First-principles data

compound & symmetry & case & functional & remark & formation energy [eV per atom] \\
\hline
La$_3$AlTl$_3$Sn$_2$ & Cm & - & TM & - & -0.5 \\
Pt$_2$STe$_3$ & C2/m & 2D sheet, 1L & HSE06+D3(BJ) & doubtful: it includes the strain energy of another functional's geometry & -0.2 \\
Sr2Sn2Bi & Cmmm & - & DFT-PBEsol & - & -0.6 \\
FeNi$_6$ & R$\bar{3}$ & - & GAM & doubtful: it includes the strain energy of another functional's geometry & 0.0 \\